crystal, case, theory, remark, "mean ICOHP of the intact Si–Si back bonds before modification, for surface Si bonded to 1 F of the added atoms [eV]", "mean ICOHP per intact Si–Si back bond in the modified surface, surface Si carrying 1 added F [eV]"
"Si(100)-(2×1), with one H on each dimer atom, after replacing 0.8 H per nm² by F", 1.18 nm² cell, r²SCAN+rVV10, from a provisional projection, -5.35, -5.48